hydroxylated monoclinic ZrO2(-111), with 4.5 bridging OH per nm², Zr atom (in C2H6NZr; bonded to N, and to 4 O of the surface) of the adsorbed product of the step O-H* + (O)2Zr(NMe2)2* → (O)3Zr(NMe2)* + HNMe2 (earlier: Zr(NMe2)4 binds at O-H and loses NMe2 as HNMe2, then the grafted group loses NMe2 as HNMe2 to another O-H), coverage 0.75 per nm² by r²SCAN ΔSCF on r²SCAN+rVV10 geometries (remark: not checked against measurements; the product may have lower forms; less sure for a transition metal in a compound) → core-level Zr 3d5/2 binding-energy shift relative to Zr bonded to 4 N in gaseous Zr(NMe2)4 -0.23 eV, initial-state part of the Zr 3d5/2 shift (relative to Zr bonded to 4 N in gaseous Zr(NMe2)4) 0.42 eV, final-state (screening) part of the Zr 3d5/2 shift (relative to Zr bonded to 4 N in gaseous Zr(NMe2)4) -0.65 eV